Computed values

[rev-vdW-DF2] molybdenum rhenium sulfide MoReS4 in P-3m1, no. 164, P = 4 GPa: electronic density of states near the Fermi level (within about 0.4 eV) = 0.424 states/eV per atom
[DFT (PBE)] tantalum niobium carbide TaNbC2 in P3m1, no. 156: electronic density of states near the Fermi level (within about 0.4 eV) = 0.336 states/eV per atom
[GFN1-xTB (tight binding)] Si2CGe in P3m1, -1.5% uniaxial strain along [0001]: electronic density of states near the Fermi level (within about 0.4 eV) = 0.087 states/eV per atom, E_strain = 2.465 meV atom⁻¹, tension-positive uniaxial stress = -3.412 GPa
[revPBE] iron selenide in P63/mmc, no. 194, magnetic ordering: ferromagnetic: electronic density of states near the Fermi level (within about 0.4 eV) = 1.197 states/eV per atom, spin polarization P close to the Fermi level = -48.56 %, largest local magnetic moment (spin contribution) = 2.556 μ_B
[r2SCAN+D4] Al3B5As8 in Cm, +1% biaxial strain in the (010) plane: electronic density of states near the Fermi level (within about 0.4 eV) = 0.080 states/eV per atom
[DFT (PBE)] tantalum aluminum carbide Ta4Al3C6 in P63/mmc, no. 194: electronic density of states near the Fermi level (within about 0.4 eV) = 0.191 states/eV per atom
[vdW-DF-cx] titanium hafnium niobium oxide TiHf2NbO8 in P2, no. 3, uniaxially strained by +1.5% along [010], zero transverse strain (remark: doubtful: the average over energy may be far from the value at the Fermi level itself, and can even change the other way): electronic density of states near the Fermi level (within about 0.4 eV) = 0.330 states/eV per atom, spin polarization P close to the Fermi level = 53.29 %
[DFT (r2SCAN)] calcium ruthenium trioxide in Imma, no. 74: electronic density of states near the Fermi level (within about 0.4 eV) = 0.308 states/eV per atom, spin polarization P close to the Fermi level = -89.53 %, largest local magnetic moment (spin contribution) = 1.133 μ_B
[DFT (PBE)] SnSi5C3Ge3 in P3m1, no. 156 (remark: doubtful): electronic density of states near the Fermi level (within about 0.4 eV) = 0.276 states/eV per atom
[DFT (PBE)] nickel cobalt silicide NiCo3Si8 in Cmmm, no. 65, -1.6% isotropic strain within the (010) plane: electronic density of states near the Fermi level (within about 0.4 eV) = 0.265 states/eV per atom, E_strain = 4.150 meV atom⁻¹, mean in-plane stress σ_∥ (positive = tensile) = -3.332 GPa
[DFT (LDA)] tantalum tungsten sulfide Ta3WS8 in Imm2, no. 44, +1.2% isotropic strain within the (010) plane (remark: doubtful): electronic density of states near the Fermi level (within about 0.4 eV) = 0.513 states/eV per atom
[DFT (LDA)] Ni8Ge3Si in Pmm2, +1.5% uniaxial strain along [010]: electronic density of states near the Fermi level (within about 0.4 eV) = 0.561 states/eV per atom
[DFT (PBE)] indium gallium antimonide In5GaSb6 in C2/m, no. 12, P = 1 GPa (remark: doubtful): electronic density of states near the Fermi level (within about 0.4 eV) = 0.543 states/eV per atom
[DFT (PBE)] Ag2CuSn in Pm, +1.6% uniaxial strain along [010]: electronic density of states near the Fermi level (within about 0.4 eV) = 0.260 states/eV per atom, E_strain = 0.924 meV atom⁻¹, tension-positive uniaxial stress = 0.985 GPa
[DFT (PBEsol)] manganese cobalt nickel phosphide Mn2CoNiP2 in P21/m, no. 11: electronic density of states near the Fermi level (within about 0.4 eV) = 0.584 states/eV per atom, spin polarization P close to the Fermi level = -40.96 %, largest local magnetic moment (spin contribution) = 2.365 μ_B
[DFT (LDA)] platinum nickel germanide PtNi3Ge4 in Pmc21, no. 26, uniaxially strained by +3% along [100]: electronic density of states near the Fermi level (within about 0.4 eV) = 0.302 states/eV per atom, tension-positive uniaxial stress = 3.364 GPa
[DFT (LDA)] ScB7N8 in Imm2, no. 44 (remark: doubtful): electronic density of states near the Fermi level (within about 0.4 eV) = 0.085 states/eV per atom
[DFT (PBE)] titanium tungsten niobium oxide TiW2NbO8 in P2/m, no. 10, +3% isotropic strain within the (010) plane: electronic density of states near the Fermi level (within about 0.4 eV) = 0.460 states/eV per atom
[DFT (LDA)] Zr5CuPb3 in P63/mcm, +1% biaxial strain in the (10-10) plane: electronic density of states near the Fermi level (within about 0.4 eV) = 0.807 states/eV per atom
[optB88-vdW] HfTa3Si4 in Pmmn: electronic density of states near the Fermi level (within about 0.4 eV) = 0.425 states/eV per atom
[DFT (r2SCAN)] zirconium nickel arsenide ZrNi4As2 in P42/mnm, no. 136, -2% isotropic strain within the (001) plane: electronic density of states near the Fermi level (within about 0.4 eV) = 0.653 states/eV per atom
[DFT (PBE)] Hf3Nb3Al2C4 in P3m1, at 6 GPa: electronic density of states near the Fermi level (within about 0.4 eV) = 0.307 states/eV per atom
[DFT (PBEsol)] iridium nickel silicide Ir3NiSi8 in R-3m, no. 166: electronic density of states near the Fermi level (within about 0.4 eV) = 0.283 states/eV per atom
[DFT (PBEsol)] Al8N5P3 in P3m1, no. 156: electronic density of states near the Fermi level (within about 0.4 eV) = 0.058 states/eV per atom